DFT results

vacant O site with NH introduced, near the interface of amorphous SiO2 on amorphous InGaZnO4, 6.4 Å into the amorphous InGaZnO4 from interface 1 / TASK (remark: one site in one model; shallow levels aren't counted; the passivant doesn't stay bonded at the defect; a nearby site is lower; a lower state of another sort isn't counted; includes a wider rearrangement of the stack; a more oxidized form may be more stable) / equilibrium trap charge state with E_F at E_v of a-InGaZnO4 6 e